compound & symmetry & system & theory & remark & result \\
\hline
AgCu3Al2 & P3m1 & (11-20) surface, 8.2 Å film & optPBE-vdW & - & electron work function 4.6 eV \\
tetragonal Ta$_{4}$Mo & #87 & (100) surface, 10.9 Å thick film & PBEsol & - & surface energy γ 3.1 J/m^2 \\
tetragonal Mg$_{4}$VO$_{5}$ & #87 & (001) surface, 8.5 Å thick film & PBEsol+U & not the ground state & magnetization M 0.3 μ_B/atom \\
orthorhombic In$_{2}$W$_{3}$O$_{12}$ & - & - & optB86b-vdW & - & computed E$_{g}$ (direct) 4.516 eV \\
tetragonal RhAl$_{8}$ & #139 & - & r2SCAN & - & volume per atom 15 Å³/atom \\
CoIn2 & Fddd & (100) surface, 7.7 Å film & MACE-MPA-0 (machine-learned potential) & - & surface energy γ 0.9 J/m^2 \\
orthorhombic Cu$_{2}$SiS$_{2}$Se & #44 & (010) surface, 5.5 Å thick film & HSE06 & - & ⟨d$_{NN}$⟩ 2.180 angstrom; slab thickness d between the centres of the outermost atoms 3.712 angstrom; smallest interatomic separation 2.081 angstrom \\
hexagonal Y$_{3}$FeAl$_{3}$Sn$_{2}$ & #189 & (10$\bar{1}$0) surface, 6.2 Å thick film & HSEsol & - & computed band gap 0.0 eV \\
NbW3S7Se & Cm & neutral S interstitial, 24-atom cell & HSE06+D3(BJ) & doubtful: the cells may differ in a second way, such as a distortion that only some of them made, so their differences needn't come from the stated change & electronic density of states near the Fermi level (within about 0.4 eV) 0.173 states/eV per atom \\
orthorhombic RuIrCo$_{3}$ & #44 & - & BEEF-vdW & doubtful: it includes the strain energy of another functional's geometry & ΔE$_{f}$ 0.1 eV per atom \\
tetragonal RhCo$_{2}$Al$_{3}$ & #123 & - & HSE06 & - & electronic density of states near the Fermi level (within about 0.2 eV) 0.251 states/eV per atom; spin polarization ratio near the Fermi energy 20.85 %; largest atomic spin magnetic moment 0.922 μB \\
monoclinic In$_{5}$Ga$_{2}$P$_{3}$Sb$_{4}$ & #8 & In-site Si (site 3 of 5), substitution level 1/15 & r2SCAN & - & computed gap between the highest occupied and lowest unoccupied levels 0.000 eV \\
rhombohedral Mg$_{3}$CdZn$_{2}$S$_{6}$ & #160 & neutral Zn vacancy defect (site 2 of 2), 48-atom host supercell, chemical potentials taken from the elemental phases & r2SCAN & - & defect formation enthalpy ΔH$_{f}$ 4.6 eV \\
Cs5AuO2Te & P4/mmm & - & rMS-RPBEl & doubtful & m$_{h}$* (harmonic average over directions) 1.940 mₑ \\
tetragonal YSeF & #129 & neutral Y vacancy defect, 24 atoms per supercell & MS-B86bl & doubtful & computed widest gap in the density of states around E$_{F}$ 1.765 eV \\
monoclinic ordered PtSe$_{1.5}$Te$_{0.5}$ & #6 & neutral Pt vacancy defect (next to 4 Se and 2 Te), 24 atoms per supercell & MS0 & doubtful: the cell, or its vacuum, may be too small for this result & electronic density of states near the Fermi level (within about 0.4 eV) 0.326 states/eV per atom \\
cubic Fe$_{3}$Ge & #221 & (111) surface, 4.2 Å thick film & PBEsol & - & ⟨d$_{NN}$⟩ 2.449 angstrom; slab thickness d between the centres of the outermost atoms 2.531 angstrom; smallest interatomic separation 2.411 angstrom \\
double perovskite Ba$_{2}$CaReO$_{6}$ & #87 & Re-site Tc, substitution level 1/4 & PET-OMAD-S (machine-learned potential) & - & substitution energy 0.8 eV \\
tetragonal ordered Mg$_{0.25}$Cd$_{0.25}$Zn$_{0.5}$O & #111 & Mg-site Bi, substitution level 1/4 & LDA & doubtful: it includes the strain energy of another functional's geometry & substitution energy 4.5 eV \\
tetragonal ordered Sn$_{0.25}$Ge$_{0.25}$Si$_{0.5}$O$_{2}$ & #81 & neutral Sn vacancy defect, 48-atom host supercell, chemical potentials taken from the elemental phases & PBEsol & - & defect formation enthalpy ΔH$_{f}$ 8.8 eV \\
tetragonal Hf$_{2}$Rh$_{2}$Au & #127 & - & optB86b-vdW & doubtful: it includes the strain energy of another functional's geometry & ΔE$_{f}$ -0.7 eV per atom \\
monoclinic WSnS$_{2}$Te$_{2}$ & #8 & Te-site As (9-fold site), substitution level 1/12 & HSE06 & doubtful: the cells may differ in a second way, such as a distortion that only some of them made, so their differences needn't come from the stated change & electronic density of states near the Fermi level (within about 0.4 eV) 0.236 states/eV per atom \\
tetragonal BaGeP$_{2}$ & #122 & neutral Ge on the P site, 32-atom host supercell, chemical potentials taken from the elemental phases & r2SCAN+SOC & doubtful: it includes the strain energy of another functional's geometry & defect formation enthalpy ΔH$_{f}$ 1.5 eV \\
La2ZnGe & Fm-3m & neutral H interstitial, 32-atom cell & r2SCAN+D3(BJ) & - & electronic density of states near the Fermi level (within about 0.4 eV) 0.616 states/eV per atom \\
rhombohedral ordered Hf$_{0.2}$Ti$_{0.8}$C & #166 & Hf-site W, substitution level 1/4 & HISS & - & electronic density of states near the Fermi level (within about 0.4 eV) 0.112 states/eV per atom \\
RbCdInCl6 & P312 & (11-20) surface, 13.3 Å film & r2SCAN & - & computed E$_{g}$ (direct) 3.770 eV \\
H2Cd2O3 & P-3m1 & sheet, 2 layers & r2SCAN+D3(BJ) & - & electron affinity 2.6 eV \\
monoclinic Ca$_{2}$FeSbO$_{6}$ & #14 & - & HSE06 & not the ground state & computed widest gap in the density of states around E$_{F}$ 3.256 eV; computed gap between the highest occupied and lowest unoccupied levels 3.256 eV; largest atomic spin magnetic moment 4.194 μB \\
rhombohedral Zr$_{2}$C & #166 & (11$\bar{2}$0) surface, 6.6 Å thick film & r2SCAN+rVV10 & - & electron work function 3.1 eV \\
tetragonal ordered Sn$_{0.4}$Si$_{0.6}$ & #119 & Sn-site Ge (site 2 of 3), substitution level 1/12 & vdW-DF2 & - & substitution energy -0.2 eV \\
tetragonal Ga$_{2}$PBi & #122 & neutral Bi vacancy defect, 32 atoms per supercell & HSE06 & - & computed widest gap in the density of states around E$_{F}$ 0.512 eV; computed gap between the highest occupied and lowest unoccupied levels 0.000 eV \\
monoclinic Sc$_{2}$FeSiGe & #12 & - & HSE06 & - & ΔE$_{f}$ -0.6 eV per atom \\